First-principles data

## elementary step AlH₂(N(CH₃)₃)* → AlH(N(CH₃)₃)* + H* over the Al-terminated NiAl(100) slab
RPBE//rev-vdW-DF2 results
Ea from the adsorbed reactant: 0.28 eV

## RhAl (Pm-3m), dissolved Mg, rich limits set by the pure elements or spontaneous vacancies, ignoring other compounds
r²SCAN results
remark: this method missed its lab check
activation energy for Al-vacancy-mediated diffusion at equilibrium under Rh-rich conditions, referenced to the most stable site: 2.29 eV
Q (V_Al mechanism, equilibrium, Al-rich, from the most stable site): 4.07 eV

## H⁺ release on reaction of aqueous [Mn(C₆H₅O₇)(H₂O)₄]⁻ with H₂O to form [Mn(C₆H₅O₇)(OH)(H₂O)₄]²⁻, ligand, in any protonation state: citrate
ωB97M-V/SMD//B3LYP-D4 with no outer waters and a literature proton hydration energy results
remark: this method missed its lab check; the method's mean absolute error on like measurements is 4.1 log units
−log₁₀ Ka (T = 25 °C): 15.9
standard free energy of reaction (ΔG°_r, 25 °C): 90.6 kJ mol⁻¹

## 4H-SiC(0001) surface with 1 ML OH (one per outermost Si atom), ordered monolayer of the silanetriol C11H27NO3Si (O-H* + R-Si(OH)3 → O-Si(OH)2R* + H2O, R = 11-aminoundecyl), areal density 4.07 nm⁻², 1-molecule supercell
rev-vdW-DF2 results
remark: not checked against measurements; on the hexagonally stacked one of this polytype's two terraces; the silanes aren't cross-linked
grafting energy per molecule from the vapour onto the ungrafted surface (favourable when negative): -1.34 eV
areal reaction energy ΔE/A (uncoated surface and gas as reference, ΔE < 0 favorable): -5.5 eV/nm²

## gallium arsenide (F4̄3m), Fe on Ga's site at the Ga core of the perfect 60° dislocation, Burgers vector 1/2⟨110⟩, line along ⟨110⟩, glide plane (111), core structure: glide set, with a 5/7 ring and a single period, one defect per 16.0 Å of line
r²SCAN results
remark: not checked against measurements; includes the potential of a charged line, which depends on the cell
ε(0/-1) − E_VBM,bulk at the core: 0.27 eV

## oxygen vacancy with an added hydrogen atom near the interface of amorphous HfO₂ deposited on monolayer MoS₂, a-HfO₂ side of interface 1, d = 1.1 Å
HSE06+D3(BJ) results
remark: one site in one model; the passivant doesn't stay bonded at the defect; a broken-symmetry spin state
net spin moment, q = 0: 1 μB
distance from the H atom to its nearest bonded neighbor, S, in the 0 charge state: 1.348 Å
q_IAO(H), charge state 0: 0.15 e
Hirshfeld spin moment of the Mo atom carrying the most spin, charge state 0: 0.70 μB

## N₆Ta₅ (P6₃/mcm), migration of the C interstitial, C sitting on an N site, N displaced, lowest-diffusivity direction, parallel to [001]
r2SCAN + harmonic transition-state theory results
remark: not checked against measurements; the real crystal is probably full of vacancies, unlike this ideal one; most of the impurity would be trapped at vacancies, so a measured diffusivity would be lower
log₁₀[D(100 °C)/(m² s⁻¹)]: -54.1
log₁₀[D(400 °C)/(m² s⁻¹)]: -32.6
log₁₀[D(800 °C)/(m² s⁻¹)]: -22.6
diffusion activation energy Q (from the slope of the Arrhenius plot at 400 °C): 3.57 eV
base-10 logarithm of the Arrhenius prefactor for diffusion in m²/s at 400 °C: -5.8

## H/RuAl(100) (adatom, Al-terminated surface, preadsorbed CH₃ at 6.5 nm⁻²), supercell area of 1.07 nm²
r2SCAN+rVV10//rev-vdW-DF2 results
remark: the same calculation in rev-vdW-DF2 missed its lab check on clean surfaces
energy of formation from H₂(g): -0.52 eV
E_ads − E_ads(clean surface), positive if weaker: -0.42 eV

## SnSSe stacked AbC CaB on a SnS₂ layer, its S side down and Se side up (S-Sn-Se), stacking listed bottom to top, anions in uppercase, layers strained to a common in-plane lattice constant
optB86b-vdW results
remark: not checked against measurements; sensitive to the choice of valence shells
E − E(AbC AbC): 90.09 meV per unit cell
interlayer spacing d (between the facing atomic planes): 3.659 Å

## polar orthorhombic (Pca21) ZrO2 with Al on 3.12% of the cation sites and Cl on 1.56% of the anion sites, stress-free, one quasi-random Zr31AlO63Cl cell, uniform polarization reversal with oxygen crossing the cation planes, through Pbcm
r2SCAN+rVV10 results
remark: not checked against measurements
barrier height for polarization switching: 125.2 meV per formula unit
end-point energy difference of the switching path (final minus initial) at fixed dopant arrangement: 0.1 meV per formula unit
spontaneous polarisation along c, taken as half the switched charge: 69.6 μC cm⁻²

## w-Zn₀.₆₇Mg₀.₃₃O with 4.17% S on the anion sublattice, zero external stress, single Zn₃₂Mg₁₆O₄₆S₂ SQS cell, concerted ferroelectric switching via layered hexagonal geometry
r2SCAN+rVV10 results
mean anion displacement relative to the cations: 1.207 Å
path-averaged effective charge of an anion: -1.99 e

## amorphous indium gallium zinc oxide with an atomic ratio of In:Ga:Zn = 10:1:1, O atom (neighbours In at 2.07 Å (which has 6 O), In at 2.08 Å (6 O), In at 2.09 Å (6 O)), melt-quench model no. 6, without defects, 1 eV smearing, energy calibration from the experimental ZnO peak position
LAK with a full core hole on r2SCAN geometries results
remark: not checked against measurements; a learned potential made the glass
absolute height of the 1st of 2 peaks in the oxygen K-edge absorption spectrum: 1.09 Mb
absolute height of the 2nd of 2 peaks in the oxygen K-edge absorption spectrum: 0.87 Mb

## β-ZrF₄(100) decorated with a single ZrF₄ unit, reaction Zr* + F* + HBr(g) → ZrBr* + HF(g) at the added Zr atom (originally bonded to 6 F), 1.54 nm² supercell
RPBE//r2SCAN+rVV10 results
remark: not checked against measurements
ΔE_uptake of the ligand: 0.40 eV

## Al₀.₆₇Sc₀.₃₃N, layered hexagonal, buckling suppressed by constraint, cation-site dopants Zn (4.17%) and Si (4.17%), 0 GPa, Al₂₈Sc₁₆Si₂Zn₂N₄₈ quasirandom supercell, single configuration
PBEsol results
remark: not checked against measurements
relative energy (wurtzite phase = 0): 50.3 meV per formula unit

## tungsten (Im3̄m), kink in the step along [1-11] on the (110) surface, kinked (11 7 2̄) surface without reconstruction, kink separation 7.3 Å, terraces of width 8.7 Å, 13-coordinate tungsten atom counting bonds up to 3.28 Å
PBEsol results
displacement u⊥ from the bulk lattice site (normal to the vicinal plane, positive outwards): 0.00 Å
average change from bulk in the lengths of bonds to neighboring atoms: -0.8 %
εd − EF (occupied states only): -3.10 eV

## •N≡Ga2Al dangling bond with an added F, near the interface of Si₃N₄ on polar-face Al₀.₂₅Ga₀.₇₅N, 1.1 Å deep in Al₀.₂₅Ga₀.₇₅N, interface 2, N-face (0001̄) Al₀.₂₅Ga₀.₇₅N/Si₃N₄
r²SCAN results
remark: one site in one model; a metastable level in HSE06; a lower structure may be missing; involves a charge at which the stack's own anions bond to each other; the carrier is trapped on other atoms nearby; the same calculation in HSE06 missed its lab check
defect transition level (+4/+2) above EV of Al₀.₂₅Ga₀.₇₅N: 0.27 eV
defect transition level (+2/+1) above EV of Al₀.₂₅Ga₀.₇₅N: 1.04 eV
defect transition level (+2/0) above EV of Al₀.₂₅Ga₀.₇₅N: 0.96 eV